First-principles data

With DFT (r2SCAN), we obtain for Ba2 O7 Sn2 Sr1 (I4/mmm) a calculated lowest direct bandgap of 3.259 eV.
With DFT (PBEsol), we obtain for Ag14 Co1 Ni1 (Cmmm) a cell length a of 5.679 Å, a lattice constant b of 15.76 Å, a unit-cell parameter c of 5.684 Å, a crystal density of 10.62 g/cm^3 and a mean nearest-neighbor separation of 2.779 Å.